Computed values

tetragonal Ru$_2$Ge$_3$ by r2SCAN meta-GGA → formation energy per atom -0.33 eV atom⁻¹